{"formula": "IrBiS", "sg": "Pca21", "case": "(100) surface, 12.3 Å film", "xc": "r²SCAN", "conduction band minimum below the vacuum level [eV]": 4.49}
{"formula": "BiSbSe₃", "sg": "Cm", "xc": "BLYP+D3", "remark": "doubtful: it includes the strain energy of another functional's geometry", "ΔE_mix vs. P3̄m1 Bi₂Se₃ and P3̄m1 Sb₂Se₃ [meV per atom]": -0.069}
{"formula": "Li₂RbSbBr₆ (112̄0) surface", "sg": "R3̄", "case": "thickness t = 10.3 Å", "xc": "HISS+SOC", "ionisation energy [eV]": 7.26}
{"formula": "Li8N2Te", "sg": "I41md", "case": "As substituting for Te, 1 in 4", "xc": "PBEsol", "remark": "doubtful: the moment doesn't fit the electron count, so bands are partly filled on this k-mesh", "total magnetic moment per cell [Bohr magnetons]": 0.662, "largest local magnetic moment (spin contribution) [Bohr magnetons]": 0.068}
{"formula": "NbOCl2Br", "sg": "C2", "case": "neutral Nb vacancy, 30-atom cell, from the pure elements", "xc": "HSE06+D3(BJ)", "remark": "doubtful: it includes the strain energy of another functional's geometry", "energy of formation [eV]": 10.38}
{"formula": "TiS", "sg": "P-6m2", "case": "Sc substituting for Ti, 1 in 18", "xc": "PET-MAD-S 1.6 (machine-learned potential)", "ΔE_sub [eV]": -0.83}
{"formula": "Ni₅Ta₂", "sg": "C2/c", "case": "neutral V_Ni defect (11-fold site), 28-atom supercell", "xc": "r²SCAN", "density of electronic states g(E) within roughly 0.4 eV on either side of the Fermi level [states/eV per atom]": 0.819}
{"formula": "Cu₃Sc₃SiGe₂", "sg": "P31m", "case": "Au_Cu defect, 1 out of 9", "xc": "r²SCAN+SOC", "density of electronic states g(E) within roughly 0.4 eV on either side of the Fermi level [states/eV per atom]": 0.208}
{"formula": "HgSnAs2", "sg": "I-42d", "case": "neutral He interstitial, 32-atom cell", "xc": "HSE06", "calculated energy gap between occupied and unoccupied states [eV]": 0.017}
{"formula": "MgP2H10O10", "sg": "P-1", "case": "Ge substituting for P, 1 in 4", "xc": "r²SCAN+D3(BJ)", "cell parameter a [Å]": 5.232, "lattice parameter b [Å]": 6.545, "lattice parameter c [Å]": 7.082, "average nearest-neighbor distance at the 3-coordinate dopant site [Å]": 1.759, "volume change per atom [%]": 4.105}
{"formula": "HfSn₂SiO₆", "sg": "R3", "case": "neutral Hf_Si defect, supercell size: 40 atoms, reference: pure elements", "xc": "HSE06", "remark": "doubtful: it includes the strain energy of another functional's geometry", "energy of formation [eV]": -2.47}
{"formula": "Fe6Pt2PdNi", "sg": "P4mm", "xc": "r²SCAN", "formation enthalpy [eV/atom]": -0.16}
{"formula": "Co₂IrHf₂ (100) surface", "sg": "P4/mbm", "case": "thickness t = 9.9 Å", "xc": "r²SCAN", "magnetic moment per atom [μB/atom]": 0.41}
{"formula": "VMgO₃ (110) surface", "sg": "Cmcm", "case": "thickness t = 18.6 Å", "xc": "HSE06", "magnetic moment per atom [μB/atom]": 0.20}
{"formula": "Pt3TeS4Se", "sg": "R3", "case": "sheet, 1 layer", "xc": "SevenNet-l3i5 (machine-learned potential)", "remark": "doubtful: it includes the strain energy of another functional's geometry", "formation enthalpy [eV/atom]": -0.33}
{"formula": "AgHf (001) surface", "sg": "P4/nmm", "case": "thickness t = 6.5 Å", "xc": "r²SCAN", "electron work function [eV]": 4.09}
{"formula": "AlCu₂Ta (110) surface", "sg": "P4/mmm", "case": "thickness t = 6.1 Å", "xc": "HSE06", "electron work function [eV]": 4.38}
{"formula": "GaIn₂BNP₃", "sg": "P1", "xc": "PBEsol", "formation enthalpy [eV/atom]": -0.17}
{"formula": "GaFe₆", "sg": "R3̄m", "xc": "MACE-MPA-0 (machine-learned potential)", "average volume per atom [Å³ per atom]": 12.1}
{"formula": "Ni₇Pt₂Fe₂", "sg": "C2/m", "xc": "r²SCAN", "formation enthalpy [eV/atom]": -0.09}
{"formula": "RhNi2Te6", "sg": "P-31m", "case": "(10-10) surface, 11.6 Å film", "xc": "PBEsol", "electron work function [eV]": 4.89}
{"formula": "PdCr₂Te₆", "sg": "P3̄1m", "case": "two-dimensional structure, 1L nanosheet", "xc": "LDA", "density of electronic states g(E) within roughly 0.2 eV on either side of the Fermi level [states/eV per atom]": 0.475, "spin polarisation of the electronic states near the Fermi level [%]": 61.11, "largest local magnetic moment (spin contribution) [Bohr magnetons]": 2.668}
{"formula": "Ruddlesden–Popper Ti₂Sr₃O₇", "case": "P_Ti defect, 1 out of 8", "xc": "r²SCAN", "ΔE_sub [eV]": 5.37}
{"formula": "Ga₆LaCa₂", "sg": "P6/mmm", "xc": "PET-MAD-S 1.6 (machine-learned potential)", "elastic modulus C44 [GPa]": 28.16, "Hill-averaged Poisson ratio": 0.251, "polycrystalline longitudinal sound velocity [km/s]": 4.421, "transverse elastic wave velocity in the polycrystal [km/s]": 2.551, "Debye temperature from elastic wave velocities [K]": 296.2}